{"compound": "UTcC2", "space_group": "Pnma", "method": "HSE", "volume [Å³ per atom]": 11.8}
{"compound": "CoAl2SO8", "space_group": "Cmmm", "system": "+1.6% biaxial strain in the (001) plane", "method": "HSE", "volume [Å³ per atom]": 8.6}